Within BLYP, a neutral N interstitial in Pd9Au2Ag (space group P4/mmm) (24-atom cell) is found to have a N(E) within ~0.4 eV of EF of 1.055 states/eV per atom. Ca₂Pt₃AlGe₄ (space group P-4m2) was studied in r2SCAN+SOC, where its N(E) within ~0.4 eV of EF equals 0.381 states/eV per atom. Neutral antisite Ag on the Au sublattice (next to 6 Ag, 4 Au and 2 Ga) in Au₅Ag₆Ga (space group C2/m) (36-atom cell) was studied in DFT (PBEsol), where its N(E) within ~0.4 eV of EF equals 0.289 states/eV per atom. Co₄NiCu (space group R3) was studied in BLYP, where its N(E) within ~0.4 eV of EF equals 1.096 states/eV per atom, its degree of spin polarisation around EF equals -67.40 % and its max. atomic spin moment ms equals 1.625 μB. CaLaPt₄ (space group F-43m) was studied in DFT (PBEsol), where its N(E) within ~0.4 eV of EF equals 0.582 states/eV per atom. Within optB88-vdW, Nb-site Sb (site 1 of 2) in Nb₃S₄ (space group P-3m1) (1 in 12) is found to have a N(E) within ~0.4 eV of EF of 0.384 states/eV per atom. Within MVS, neutral antisite In on the Cr sublattice in CrPd₆In (space group P4/mmm) (32-atom cell) is found to have a N(E) within ~0.4 eV of EF of 0.816 states/eV per atom, a degree of spin polarisation around EF of 10.33 %, a total spin magnetic moment of the cell of 3.38 μB and a max. atomic spin moment ms of 3.529 μB. ordered Cd₀.₅Hg₀.₅As₂ (space group F222) was studied in DFT (PBEsol), where its N(E) within ~0.4 eV of EF equals 0.129 states/eV per atom and its energy relative to the composition-weighted average of CdAs₂ and HgAs₂ in their I4122 forms equals 5.563 meV atom⁻¹. Within HSE06 hybrid DFT, Rh₂Ni₂AsP (space group P4mm) is found to have a N(E) within ~0.4 eV of EF of 0.108 states/eV per atom. Within r2SCAN meta-GGA, Sr₂ScIr₄Ge₃ (space group P-4m2) is found to have a N(E) within ~0.4 eV of EF of 0.434 states/eV per atom. A neutral vacant Ge site (site 1 of 3) in ZrCr₆Ge₆ (space group P6/mmm) (39-atom cell) was studied in DFT (PBEsol), where its N(E) within ~0.4 eV of EF equals 0.825 states/eV per atom. Within DFT (PBEsol), a neutral vacant C site (next to 4 Si) in SnSi₄C (space group Cm) (36-atom cell) is found to have a N(E) within ~0.4 eV of EF of 0.211 states/eV per atom. Hf₂MnB₂ (space group P4/mbm) was studied in HSEsol, where its N(E) within ~0.4 eV of EF equals 0.258 states/eV per atom. Within HSE06 hybrid DFT, NbWMoCo₅ (space group Amm2) is found to have a N(E) within ~0.4 eV of EF of 0.444 states/eV per atom, a degree of spin polarisation around EF of 3.71 % and a max. atomic spin moment ms of 1.857 μB. Cr-site W (6-fold site) in eta-carbide Nb₃Cr₃C (1 in 12) was studied in DFT (PBEsol) (remark: doubtful: the average over energy may be far from the value at the Fermi level itself, and can even change the other way), where its N(E) within ~0.4 eV of EF equals 0.793 states/eV per atom. SrLa2Ag6 (space group P6/mmm) was studied in rMS-RPBEl, where its N(E) within ~0.4 eV of EF equals 0.637 states/eV per atom. Sr₃Ag₉In₂ (space group C2/m) was studied in OFR2, where its N(E) within ~0.4 eV of EF equals 0.423 states/eV per atom. Zr-site W (16-fold site) in Zr₄CuN₂ (space group P2₁/m) (1 in 16) was studied in r2SCAN meta-GGA, where its N(E) within ~0.4 eV of EF equals 0.411 states/eV per atom. RuRh₃Co₂Al₆ (space group P4/mmm) was studied in r2SCAN+rVV10, where its N(E) within ~0.4 eV of EF equals 0.290 states/eV per atom, its degree of spin polarisation around EF equals 14.87 % and its max. atomic spin moment ms equals 0.608 μB. A neutral vacant Sn site in Ti₆PdSn (space group Pm-3) (32-atom cell) was studied in r2SCAN meta-GGA, where its N(E) within ~0.4 eV of EF equals 1.210 states/eV per atom. Ta-site Zn (14-fold site) in Ta₂Se (space group P4/nmm) (1 in 16) was studied in r2SCAN+D3(BJ), where its N(E) within ~0.4 eV of EF equals 0.512 states/eV per atom. Pt substituting for Al in B2 PdAl (space group Pm-3m) (1 in 16) was studied in optB88-vdW, where its N(E) within ~0.4 eV of EF equals 0.296 states/eV per atom. Within HISS, Ge substituting for C in CV2 (space group P-3m1) (1 in 9) is found to have a N(E) within ~0.4 eV of EF of 0.354 states/eV per atom. Within DFT-LDA, Zr-site Ag in ordered Zr₀.₅Ti₀.₅Te₂ (space group P2/m) (1 in 4) is found to have a N(E) within ~0.4 eV of EF of 0.524 states/eV per atom. Within DFT-LDA, a neutral Cu vacancy (site 1 of 5) in Cu14ZnIn (space group P4/mmm) (32-atom cell) is found to have a N(E) within ~0.4 eV of EF of 0.297 states/eV per atom. A neutral vacant S site (site 2 of 3) in NbW₃S₃Se₅ (space group Pm) (24-atom cell) was studied in optB88-vdW, where its N(E) within ~0.4 eV of EF equals 0.330 states/eV per atom. SnGe₂Si₄ (space group P1) was studied in optB88-vdW, where its N(E) within ~0.4 eV of EF equals 0.116 states/eV per atom. A neutral vacant Au site (site 2 of 7) in SrPtAu₁₁ (space group P-1) (26-atom cell) was studied in r2SCAN meta-GGA, where its N(E) within ~0.4 eV of EF equals 0.312 states/eV per atom. Ir substituting for Pt in PtAgF4 (space group Fmmm) (1 in 4) was studied in HSE06 hybrid DFT (remark: doubtful: it relaxed to a cell whose proportions differ from the given one's by over 8%), where its N(E) within ~0.4 eV of EF equals 0.014 states/eV per atom, its total spin magnetic moment of the cell equals 5 μB and its max. atomic spin moment ms equals 1.286 μB. Sc₃PtC (space group Imma) was studied in DFT-LDA, where its N(E) within ~0.4 eV of EF equals 0.894 states/eV per atom. Within DFT-LDA, Pd₅Ag₂ (space group C2/c) is found to have a N(E) within ~0.4 eV of EF of 1.371 states/eV per atom. Within r2SCAN+SOC, neutral antisite Nb on the Ta sublattice in TiTaNbRu₃ (space group P4mm) (24-atom cell) is found to have a N(E) within ~0.4 eV of EF of 0.709 states/eV per atom.